Calculated properties

| crystal | case | method | remark | result |
|---|---|---|---|---|
| non-crystalline Al2O3 carrying 7.2 fluorine atoms per nm² of surface | surface Al atom (bonded to F and 4 O, and to N of the adsorbate; 1.7 Å below the adsorbate-free surface's top heavy atom) beside intact adsorbed N2H4, surface coverage 0.90 nm⁻² | HSE06 ΔSCF on r2SCAN+rVV10 geometries | its lab check passed, but had no case like this; one small patch, and a learned potential made the glass; the surface is metastable, as it has a lower form | core-level Al 2p3/2 binding-energy shift (relative to the substrate's own line) 0.48 eV |
| clean NiAl(110) slab | surface Al atom (bonded to 6 Ni and 4 Al, and to C of the adsorbate; level with the adsorbate-free surface's top heavy atom) beside intact adsorbed CH3, surface coverage 1.08 nm⁻² | RPBE ΔSCF on r2SCAN+rVV10 geometries | its lab check passed, but had no case like this | core-level Al 2p3/2 binding-energy shift (relative to the substrate's own line) 0.20 eV |
| H-covered Ru(0001) (θ = 1 ML, fcc sites) | Al atom (in C4H10AlO; bonded to O and C, and to 2 Ru of the surface) of reacted AlMe2(OiPr) (split into C4H10AlO (on Ru) and CH4 (with H from the slab, with no bond to the surface)), surface coverage 0.99 nm⁻² | PBEsol ΔSCF on r2SCAN+rVV10 geometries | not checked against measurements; other products may be lower | core-level Al 2p3/2 binding-energy shift (relative to Al bonded to O and 2 C in gaseous AlMe2(OiPr), after adding the adsorbate-free surface's work function) -1.83 eV |
| bare AlN(10-10) | surface Al atom (bonded to 3 N, and to O of the adsorbate; 0.1 Å above the adsorbate-free surface's top heavy atom) beside reacted H2O (split into OH (on Al) and H (on N)), coverage 1.08 per nm² | HSE06 ΔSCF on r2SCAN+rVV10 geometries | its lab check passed, but had no case like this; other products may be lower | core-level Al 2p3/2 binding-energy shift (relative to the substrate's own line) 0.32 eV |
| clean RuAl(110) slab | surface Al atom (bonded to 6 Ru and 3 Al, and to Ti of the adsorbate; 0.1 Å below the adsorbate-free surface's top heavy atom; one of 2 alike) beside reacted TiBr4 (split into Br3Ti (on Al and Ru) and Br (on Ru)), surface coverage 1.00 nm⁻² | PBEsol ΔSCF on r2SCAN+rVV10 geometries | its lab check passed, but had no case like this; other products may be lower | core-level Al 2p3/2 binding-energy shift (relative to the substrate's own line) 0.29 eV |
| OH-terminated amorphous SiO2 (4.1 OH nm⁻²) | Al atom (bonded to H and 2 C, and to O of the surface) of intact adsorbed AlHMe2, surface coverage 0.69 nm⁻² | PBEsol ΔSCF on r2SCAN+rVV10 geometries | not checked against measurements; one small patch, and a learned potential made the glass; the surface is metastable, as it has a lower form; at best metastable, as a reacted form is lower | core-level Al 2p3/2 binding-energy shift (relative to Al bonded to H and 2 C in gaseous AlHMe2) -1.69 eV |
| HfO2(-111) (monoclinic, hydroxylated, 2.3 terminal OH nm⁻² + 2.3 bridging OH nm⁻²) | Al atom (in C4H10Al; bonded to 2 C, and to 2 O of the surface) of the adsorbed product of the step O-H* + AlEt3 → O-AlEt2* + C2H6, surface coverage 0.76 nm⁻² | PBEsol ΔSCF on r2SCAN+rVV10 geometries | not checked against measurements; the product may have lower forms | core-level Al 2p3/2 binding-energy shift (relative to Al bonded to 3 C in gaseous AlEt3) -1.23 eV |
| OH-terminated amorphous InGaZnO4 (6.9 OH nm⁻²) | Al atom (in AlClHO; bonded to O and Cl, and to 2 O of the surface) of the adsorbed product of the step O-AlCl2* + H2O → O-AlCl(OH)* + HCl (earlier: AlCl3 monomer binds at O-H and loses Cl as HCl), surface coverage 0.86 nm⁻² | r2SCAN ΔSCF on r2SCAN+rVV10 geometries | not checked against measurements; one small patch, and a learned potential made the glass; the surface is metastable, as it has a lower form; the product may have lower forms | core-level Al 2p3/2 binding-energy shift (relative to Al bonded to 3 Cl in gaseous AlCl3) -4.07 eV; initial-state part of the Al 2p3/2 shift (relative to Al bonded to 3 Cl in gaseous AlCl3) -3.11 eV; final-state (screening) part of the Al 2p3/2 shift (relative to Al bonded to 3 Cl in gaseous AlCl3) -0.96 eV |